With MACE-MPA-0 (machine-learned potential), we obtain for the (110) surface of AgAu5 (C2/m, no. 12) (10.9 Å film) a surface energy of 0.9 J/m2.
With SCAN, we obtain for the (110) surface of zinc-blende BP (7.9 Å film) (remark: doubtful: it includes the strain energy of another functional's geometry) a surface energy of 2.2 J/m2.